When a neutral gold vacancy (next to 8 Al and 3 Au) in trigonal CoAu3Al6 (P3m1) (40-atom cell) is calculated with r²SCAN+rVV10, the DOS within ~0.4 eV of E_F is 0.220 states/eV per atom.
When niobium on the palladium site in B2 MnPd (1 in 16) is calculated with BEEF-vdW, the DOS within ~0.4 eV of E_F is 0.669 states/eV per atom, the spin polarization ratio near the Fermi energy is -0.76 %, the total spin moment per cell is 2.15 Bohr magnetons and the largest on-site spin moment is 3.957 Bohr magnetons.
We ran HSEsol on a neutral sulfur-on-molybdenum antisite defect (next to 4 S and 2 Se) in monoclinic Nb2Mo3S7Se3 (Cm) (45-atom cell) and found that its DOS within ~0.4 eV of E_F is 0.253 states/eV per atom.
We ran vdW-DF-cx on palladium on the silver site in monoclinic Ca2Ag2Al3 (C2/m) (1 in 12) and found that its DOS within ~0.4 eV of E_F is 0.486 states/eV per atom.
When Cl substituting for C (site 5 of 7) in Ti3TaNb3C7 (R3m) (3.57% Cl) is calculated with DFT-PBEsol (remark: doubtful: the average over energy may be far from the value at the Fermi level itself, and can even change the other way), the DOS within ~0.4 eV of E_F is 0.290 states/eV per atom.
We ran DFT-r2SCAN on post-perovskite CaIrO3 and found that its DOS within ~0.4 eV of E_F is 0.508 states/eV per atom.
When zinc on the copper site (4-fold site) in tetragonal Cu4O3 (I41/amd) (1 in 16) is calculated with DFT-r2SCAN, the DOS within ~0.4 eV of E_F is 0.134 states/eV per atom, the spin polarization ratio near the Fermi energy is -9.46 %, the total spin moment per cell is 6.937 Bohr magnetons and the largest on-site spin moment is 0.628 Bohr magnetons.
We ran DFT-HSE06 on As substituting for Sn (site 2 of 2) in Sn3Te4 (R-3m) (1 in 12) and found that its DOS within ~0.4 eV of E_F is 0.420 states/eV per atom.
We ran r²SCAN+D3(BJ)-ATM on yttrium on the hafnium site (next to 3 Se and 3 Te) in trigonal Hf2ZrSeTe5 (P3m1) (25% Y) and found that its DOS within ~0.4 eV of E_F is 0.252 states/eV per atom.
When titanium on the vanadium site in orthorhombic ZnVAlO4 (Imma) (1 in 4) is calculated with r²SCAN+rVV10, the DOS within ~0.4 eV of E_F is 0.179 states/eV per atom, the spin polarization ratio near the Fermi energy is 98.59 %, the total spin moment per cell is 7 Bohr magnetons and the largest on-site spin moment is 1.850 Bohr magnetons.
We ran DFT-r2SCAN on a neutral cobalt-on-tin antisite defect (next to 2 Ag, 1 Au, 3 Co and 3 Sn) in monoclinic Co2AuAgSn4 (P2/m) (32-atom cell) (remark: doubtful: the cells may be in different spin or electronic states, so their differences needn't come from the stated change) and found that its DOS within ~0.4 eV of E_F is 0.580 states/eV per atom, its spin polarization ratio near the Fermi energy is -7.06 % and its total spin moment per cell is 4.077 Bohr magnetons.
We ran r²SCAN+rVV10 on GeTe (Fmmm) and found that its DOS within ~0.4 eV of E_F is 0.270 states/eV per atom.
We ran r²SCAN+D3(BJ) on vanadium on the hafnium site (site 2 of 2) in trigonal Hf2ZrTi3N6 (P3m1) (1 in 8) (remark: doubtful: the average over energy may be far from the value at the Fermi level itself, and can even change the other way) and found that its DOS within ~0.4 eV of E_F is 0.329 states/eV per atom.
We ran AM05 on iron on the titanium site (site 1 of 2) in tetragonal ordered Hf0.5Ti2.5NbN4 (I4/mmm) (20% Fe) and found that its DOS within ~0.4 eV of E_F is 0.432 states/eV per atom, its spin polarization ratio near the Fermi energy is -2.46 %, its total spin moment per cell is 2.844 Bohr magnetons and its largest on-site spin moment is 2.659 Bohr magnetons.
We ran DFT-PBEsol on Ti substituting for Pt in NiAs-type PtSn (P63/mmc) (1 in 16) and found that its DOS within ~0.4 eV of E_F is 0.426 states/eV per atom.
When a neutral La interstitial in La2AgBi (P4/mmm) (32-atom cell) is calculated with DFT (LDA), the DOS within ~0.4 eV of E_F is 0.863 states/eV per atom.
When nickel on the titanium site in spinel MgTi2O4 (25% Ni) is calculated with DFT-r2SCAN (remark: doubtful), the DOS within ~0.4 eV of E_F is 0.263 states/eV per atom, the spin polarization ratio near the Fermi energy is 70.30 % and the total spin moment per cell is 4 Bohr magnetons.
We ran DFT-PBEsol on iron on the tungsten site in tetragonal W2B (I4/mcm) (6.25% Fe) and found that its DOS within ~0.4 eV of E_F is 0.543 states/eV per atom, its spin polarization ratio near the Fermi energy is -6.99 %, its total spin moment per cell is 1.147 Bohr magnetons and its largest on-site spin moment is 1.193 Bohr magnetons.
We ran r²SCAN+D3(BJ)-ATM on carbon on the nitrogen site (site 2 of 2) in hexagonal Sc4ZnN3 (P63/mmc) (5.56% C) and found that its DOS within ~0.4 eV of E_F is 0.370 states/eV per atom.
We ran DFT-PBEsol on Cd substituting for Mn in MnFeSn4 (I422) (1 in 4) and found that its DOS within ~0.4 eV of E_F is 0.625 states/eV per atom, its spin polarization ratio near the Fermi energy is -23.27 %, its total spin moment per cell is 10.37 Bohr magnetons and its largest on-site spin moment is 2.288 Bohr magnetons.
We ran LAK on scandium on the niobium site in Cu3Au-type NbIr3 (1 in 8) and found that its DOS within ~0.4 eV of E_F is 0.406 states/eV per atom.
We ran DFT-r2SCAN on a neutral antimony vacancy (site 1 of 5) in monoclinic Ga6PSb5 (Pm) (24-atom cell) and found that its DOS within ~0.4 eV of E_F is 0.272 states/eV per atom.
We ran DFT-PBEsol on niobium on the titanium site in tetragonal TiCoPtAl (I-4m2) (1 in 8) and found that its DOS within ~0.4 eV of E_F is 0.685 states/eV per atom.
We ran DFT-PBEsol on rhombohedral Zr3Ag3S8 (R-3m) and found that its DOS within ~0.4 eV of E_F is 0.279 states/eV per atom.